First-principles data

When Ni<sub>4</sub>Ir<sub>2</sub>FeGe (space group P4/mmm) is calculated with MACE-MPA-0 (machine-learned potential), the lowest zone-center optical phonon frequency (negative if imaginary) is 71.33 cm⁻¹. When Al<sub>6</sub>P<sub>5</sub>As (space group Cm) is calculated with GFN1-xTB (tight binding), the Debye temperature from elastic wave velocities is 454.2 K. We ran r²SCAN on LaYSc2O6 (space group P4/mmm) (on the lattice of LaYTi2O6) and found that its theoretical lowest direct bandgap is 3.024 eV. When KNaMg2As2 (space group P4mm) is calculated with PET-OMAD-S (machine-learned potential), the VRH shear modulus G is 16.53 GPa, the Young's modulus E in the Hill approximation is 41.82 GPa, the elastic constant C<sub>11</sub> is 67.19 GPa, the elastic constant C<sub>12</sub> is 8.64 GPa, the elastic constant C<sub>13</sub> is 18.08 GPa and the elastic constant C<sub>33</sub> is 44.77 GPa.